First-principles data

| crystal | space group | system | functional | computed E_gap [eV] |
|---|---|---|---|---|
| Fe2CoPd | I4/mmm, No. 139 | keeping the Fe2CoNi lattice | WC | 0.0 |